Simulation summary

Calculations on a Zn atom (bonded to 4 O; 3.66 Å from the defect) at interstitial H (charge -1; as H on metal; nearest metals In at 1.9 Å, In at 2.3 Å, Ga at 3.2 Å, In at 3.2 Å and In at 3.3 Å) in low-density amorphous InGaZnO4 (5.53 g/cm³) with r2SCAN (remark: not checked against measurements; a learned potential made the glass; usually not the lowest form at this charge; without the cell's charged background, about 0.2 eV higher per unit of positive charge; with the core hole its sign may differ) yield an initial-state Zn 1s binding-energy shift (relative to its element's mean in the defect-free film) of -0.47 eV and an initial-state Zn 1s binding-energy shift (relative to the same atom without the defect) of -0.13 eV.